Computed values

r2SCAN+U+rVV10 gives C4H12N2O10P2V2(001) (space group P21/c) (half a layer of H termination above 2 H and VO) a local moment on the vanadium atoms nearest the surface of 0.68 Bohr magnetons.